First-principles data

Within DFT (r2SCAN), an O atom (bonded to 1 In, 1 Ga and 1 Zn at 1.85 to 2.12 Å) in a-InGaZnO₄ (low density, 4.75 g/cc) (sample 4, generated by quenching, no defect introduced) (remark: such values missed their lab check; a learned potential made the glass) is found to have a ¹⁷O quadrupole coupling constant (C_Q) of 5.86 MHz and an EFG asymmetry parameter η of 0.54.